DFT results

Within r²SCAN, Y substituting for La (11-fold site) in monoclinic La5Ni5Cu2 (space group No. 12) (1 in 15) is found to have a substitution energy of -0.2 eV. Within optPBE-vdW, a neutral Mn vacancy in MnSe2O5 (space group C2/c) (32-atom cell, from the pure elements) (remark: doubtful: it includes the strain energy of another functional's geometry) is found to have a formation energy of 2.6 eV.